ωB97M-V/C-PCM//B3LYP-D4 run on reaction of the SiGe model cluster SiH3-GeH3 with HF2⁻ and NH4⁺ in water that breaks the Si–Ge bond, explicit solvation by 3 extra waters, 1 molar etchant in preassociated form, associative channel (remark: this method missed its lab check; no saddle was found, so a constrained structure stands in for it) finished: ΔG‡(TS2) with respect to the separated reactants for Si–Ge bond scission at 25 °C = 81.5 kJ mol⁻¹
RPBE run on diffusion of the Al vacancy along the coincidence interface of Al3Sc(111) with N-terminated wurtzite AlN(000-1), 4:13 coincidence cell, rotation angle 13.9°, AlN strained by 3.2% and 3.2% (remark: the same calculation in r2SCAN missed its lab check; an idealized interface) finished: segregation energy relative to the same defect in bulk Al3Sc (negative = favourable) = -0.61 eV
ωB97X-D3(BJ) run on transition state of the gas-phase ligand metathesis of ReF6 with AlI3 yielding ReF5I and AlFI2, doublet PES, step 2 of 2 finished: rhenium–fluorine distance for the bond that the reaction cleaves = 2.48 Å, Mayer bond order of the Re–F bond broken in the reaction = 0.18, aluminum–iodine distance for the bond that the reaction cleaves = 2.71 Å, Mayer bond order of the Al–I bond broken in the reaction = 0.52, Re–I separation for the bond created by the reaction = 2.66 Å, MBO(Re–I) for the bond formed during the reaction = 0.92
BEEF-vdW on rescaled rev-vdW-DF2 geometries run on Si-terminated TaSi2(10-12) with one Ta atom 3.3 Å below the surface replaced by H, H at the side of the vacancy, vacancy formation included (remark: the same calculation in rev-vdW-DF2 missed its lab check on pure metals) finished: substitution energy of H for Ta, H from gaseous ½ H2, Ta returned to solid Ta = 3.65 eV, seg. energy (ref. like site at depth 4.2 Å, negative favors this site) = -0.63 eV
PBE0-D3(BJ) on r2SCAN+rVV10 geometries run on amorphous TeO2, reaction Te-O + H2O → Te-OH + H-O of one molecule with one Te-O bond, at one 2.13 Å bond picked as typical, with the attacked Te bonded to 4 O, and the leaving O to 2 Te at an angle of 132° to the bond (remark: not checked against measurements; a learned potential made the glass; other bonds change too) finished: ΔE(free molecule + empty glass → pre-reaction complex) = -0.24 eV
LAK with a full core hole on r2SCAN geometries run on amorphous In-Ga-Zn oxide (In:Ga:Zn = 1:1:2), O atom (of a hydroxyl; neighbours Zn at 1.97 Å (which has 4 O), Zn at 2.00 Å (4 O), Zn at 2.38 Å (4 O); H at 0.982 Å; 0.98 Å from the defect) at interstitial H (charge +1; as a hydroxyl; nearest metals Zn at 2.3 Å, Zn at 2.4 Å, Ga at 2.8 Å, Zn at 3.1 Å and Ga at 3.2 Å), 1 eV broadening, energy scale calibrated to ZnO's measured peak (remark: not checked against measurements; a learned potential made the glass) finished: X-ray absorption cross-section σ at O K-edge peak 1 of 2 = 1.16 Mb, O K-edge XANES peak height (absolute cross section, 2nd of 2 peaks) = 0.74 Mb
DFT-r2SCAN run on α-quartz SiO2 in P3221, P on Si's site next to interstitial O, net spin 0 μB at charge +1 and 1 μB at charge 0, in a metastable form at charge 0 (remark: one vibration describes it poorly; from an extrapolated curve; such barriers missed their lab check, and real ones can be far lower) finished: classical e⁻ capture barrier (CCD curve crossing, q_initial = +1) = 0.00 eV, Marcus-theory energy barrier to electron capture, initial charge +1 = 0.09 eV, hole capture barrier from Marcus theory (initial charge state 0) = 0.26 eV
RPBE//rev-vdW-DF2 run on BH2 on the Ir(211) surface at a hexafluoroacetylacetonate precoverage of 1.6 nm⁻², 1.82 nm² cell, hfac: hexafluoroacetylacetonate (remark: the same calculation in rev-vdW-DF2 missed its lab check on clean surfaces; an adsorbed state may be short-lived; the clean surface's cell may differ in width) finished: adsorption energy difference from the bare surface (positive if weaker) = 0.36 eV
rev-vdW-DF2 run on solid Fe(C14H14O2) (C14H14O2 has SMILES c1cc2[c-](c1)COCc1ccc[c-]1COC2), molecular crystal, SG P21/c, 8 f.u./primitive cell (remark: this method missed its lab check on differences between like compounds; this functional's sublimation energies depend on the pseudopotentials) finished: vibrationless sublimation energy Δ_subE at 0 K = 110.7 kJ mol⁻¹, approximate solid-to-gas enthalpy change at 298 K (static energy change − 2RT) = 105.8 kJ mol⁻¹, crystal dissociation energy into unrelaxed monomers = 112.6 kJ mol⁻¹, molecular relaxation energy (gas-phase minimum minus isolated molecule at its crystal geometry) = -1.9 kJ mol⁻¹
LAK on r2SCAN geometries run on amorphous In-Ga-Zn oxide (In:Ga:Zn = 3:2:1), nearest metal to an H on metal at an O vacancy holding one H (charge +1) (remark: such values missed their lab check, which had only other elements; a learned potential made the glass; some sites include a lasting rearrangement of the glass) finished: absolute value of C_Q(¹¹⁵In), averaged over 10 In-occupied sites = 212 MHz, minimum magnitude of the ¹¹⁵In quadrupolar coupling constant C_Q over 10 In sites = 79 MHz, unsigned quadrupolar coupling C_Q of the ¹¹⁵In nucleus, greatest value among 10 sites where the species is In = 340 MHz, standard deviation (1σ) of the magnitude of the ¹¹⁵In quadrupolar coupling constant C_Q over 10 In sites = 98 MHz, mean abs(C_Q) of ¹¹⁵In over 4 sites coordinated by 4 O and 1 H = 184 MHz, mean abs(C_Q) of ¹¹⁵In over 6 sites coordinated by 5 O and 1 H = 230 MHz
DFT-PBEsol run on polar orthorhombic (Pca21) HfO2 with Gd on 6.25% of the cation sites and compensating vacancies on 1.56% of the O sites, (001) film, +2% biaxial strain, one Hf30Gd2O63 SQS, lowest-barrier unconstrained switching path found, 32 f.u. (remark: not checked against measurements; the path passes a structure below both polar states; its saddle is one of uniform reversal) finished: switching barrier Eb = 10.8 meV per formula unit
DFT-PBEsol run on cubic Ni in Fm-3m, complex formed by substitutional chromium and a nickel vacancy, at the lowest point of the migration energy curve (remark: a rival form or path lies close; the same calculation in RPBE missed its lab check) finished: Ω_rel = -3.3 Å^3
r2SCAN + harmonic transition-state theory run on near-interface Ge dangling bond (back bonds: 2 Ge, 1 O) in HfO2 on Ge(001), 0.4 Å into the Ge from interface 2, the lower (001) face of Ge against HfO2, total charge -1, reaction: Ge-H + H in a bond of the channel → bare Ge + H2 (remark: one path at one site in one model; the bonds that change differ from those named; may include a change elsewhere in the stack; an end point may not be fully relaxed; the products have a lower arrangement; only H's modes are counted; no tunnelling; not checked against measurements) finished: reverse H/D kinetic isotope effect at 125 °C = 3.6, reverse H/D kinetic isotope effect at 400 °C = 2.6
DFT-r2SCAN run on wurtzite GaN, complex formed by beryllium on the gallium site and iron on the gallium site, lowest-energy configuration for each charge state (remark: not checked against measurements) finished: lowest diagonal component of the elastic dipole tensor in its principal axes, for charge state +1 and a Fermi level at the valence band edge (positive if it swells the crystal) = -10.9 eV, intermediate principal value of the elastic dipole tensor (positive = expansive) for charge state +1, Fermi level at the VBM = -7.0 eV, maximum eigenvalue of the elastic dipole tensor Pij for q = +1 and EF = E_VBM (positive = expansive) = -4.7 eV
TASK run on O vacancy whose neighbors include 2 N in place of 2 O, near the interface of a-SiO2 on a-InGaZnO4, distance from interface 1 into the amorphous InGaZnO4: 6.4 Å (remark: one site in one model; a metastable level in HSE06; the glass itself may hold the carrier; a nearby site is lower; a lower state of another sort isn't counted; the defect moves or rebonds away from this site; includes a wider rearrangement of the stack; the same calculation in HSE06 missed its lab check) finished: (+2/+1) charge transition level above the VBM of amorphous InGaZnO4 = 0.10 eV, (+1/0) charge transition level above the VBM of amorphous InGaZnO4 = 0.80 eV
DFT-r2SCAN run on an extra Co atom in phosphosilicate glass with one P to eight Si, charge 0, mean over cells' lowest sites (remark: the glass is a bond-switching model) finished: q_Bader(Co) = 1.28 e, total magnetization = 3 Bohr magnetons
rev-vdW-DF2 run on H2 adsorbed on Mo(321) with a precoverage of 2.7 CH2CHCH2 nm⁻², slab cell with a surface area of 1.11 nm² finished: shortest H–Mo bond length between adsorbate and surface = 1.92 Å, intramolecular H–H bond length of the adsorbed species = 0.86 Å
DFT-r2SCAN run on amorphous 2:1:1 indium-gallium-zinc oxide, O atom (bonded to 2 In, 1 Ga and 1 Zn at 1.82 to 2.40 Å), melt-quench model no. 8, without defects (remark: such values missed their lab check; a learned potential made the glass) finished: ¹⁷O quadrupole coupling constant (C_Q) = -3.15 MHz, electric-field-gradient (EFG) asymmetry η = 0.81
PBE0-D3(BJ)/SMD//B3LYP-D4 run on HF/H3PO4-induced Si–O scission in Si(OSiH3)2(OH)-OH (a cluster mimicking SiO2) in aqueous medium, explicit solvation by 3 extra waters, 1 molar etchant in preassociated form, associative channel (remark: this method missed its lab check) finished: free energy of activation ΔG_act (25 °C, max. rise from reactants or any prior minimum) = 60.0 kJ mol⁻¹, per-bond log10 TST rate (rate in s⁻¹) for 1 M preassociated etchant at T = 25 °C = 2.3
RPBE//r2SCAN+rVV10 run on fluorinated rutile SnO2(110), with 9.3 F per nm², reaction Sn* + 4 F* + 4 HCOOH(g) → Sn vacancy + Sn(HCOO)4(g) + 4 HF(g) at a top Sn atom (originally bonded to 5 O and 1 F), 1.29 nm² cell (remark: r2SCAN+rVV10 missed its lab check on which materials etch; sensitive to the slab's thickness) finished: overall ΔE per removed atom = 3.05 eV
rev-vdW-DF2 run on Ni_W–H_ad defect pair in a free-standing trigonal-prismatic (2H) WS2 monolayer (remark: such values missed their lab check) finished: (0/+1) charge transition level above the VBM = 0.23 eV, (0/+1) charge transition level below the CBM = 1.63 eV, vacuum-aligned ε(+1/0) = -5.70 eV, (−1/0) charge transition level above the VBM = 1.22 eV, (−1/0) charge transition level below the CBM = 0.64 eV, vacuum-aligned ε(0/-1) = -4.71 eV
G0W0@ωB97X-D3(BJ)//ωB97X-D3(BJ) run on gaseous MoFCl5, name: pentachlorofluoromolybdenum (remark: not checked against measurements) finished: binding energy of occupied level 7, counted from the highest, with levels of like energy grouped = 13.9 eV, binding energy of occupied level 8, counted from the highest, with levels of like energy grouped = 14.6 eV, binding energy of occupied level 9, counted from the highest, with levels of like energy grouped = 15.0 eV, binding energy of occupied level 10, counted from the highest, with levels of like energy grouped = 15.4 eV, binding energy of occupied level 11, counted from the highest, with levels of like energy grouped = 16.1 eV, binding energy of occupied level 12, counted from the highest, with levels of like energy grouped = 17.1 eV
r2SCAN+rVV10 run on Fe_4/1T-PtSe2 (monolayer), lowest-energy geometry found, no chemical reaction with the support (remark: this method missed its lab check; rests on an intact structure that is metastable against reacting with the surface) finished: island binding energy per atom with respect to well-separated adatoms (> 0 if bound) = 0.69 eV, detachment energy of one atom to an isolated adatom = 1.27 eV, formation energy per atom relative to the bulk metal = 2.01 eV, per-atom atomisation energy of the adsorbed cluster into gas-phase atoms, leaving the clean slab = 2.87 eV
DFT-r2SCAN run on Al on Ga's site with added H near the interface of amorphous SiO2 on β-Ga2O3(-201), β-Ga2O3, d = 2.5 Å from interface 1 (remark: one site in one model; one charge is only metastable; its depth differs with its charge; the same calculation in HSE06 missed its lab check) finished: (+2/+1) charge transition level above the VBM of β-Ga2O3 = -0.37 eV